Simulation summary

According to r2SCAN+D3(BJ), orthorhombic W3ZrS6Te2 in Imm2, no. 44 (-2% uniaxial deformation along [001]) has a unit-cell parameter a of 3.353 Å, a cell length b of 25.98 Å, a c lattice constant of 5.691 Å, a calculated density of 7.303 g/cc, an avg. NN distance rNN of 2.467 Å and a min. Te–1NN distance of 2.714 Å.

According to PBEsol, tetragonal Mn2Au3 in I4/mmm, no. 139 (biaxially strained by +2% in the (001) plane) has a unit-cell parameter a of 3.379 Å, a c lattice constant of 14.19 Å, a calculated density of 14.37 g/cc, an avg. NN distance rNN of 2.738 Å, a min. Mn–1NN distance of 2.727 Å and a maximum first-shell bond length around manganese of 3.379 Å.

At the r2SCAN level, monoclinic BaVAs2O8 in C2/m, no. 12 (biaxially strained by -0.5% in the (001) plane) shows a unit-cell parameter a of 8.168 Å, a cell length b of 5.417 Å, a c lattice constant of 7.802 Å, a calculated density of 4.503 g/cc, an avg. NN distance rNN of 1.794 Å and a min. V–1NN distance of 1.864 Å.

According to PBEsol, NpIr2Si2 in P4/nmm (+2.25% uniaxial strain along [001]) (remark: not the ground state) has a unit-cell parameter a of 4.050 Å, a c lattice constant of 10.03 Å, a calculated density of 13.68 g/cc, an avg. NN distance rNN of 2.536 Å, a min. Np–1NN distance of 3.079 Å and a maximum first-shell bond length around neptunium of 3.273 Å.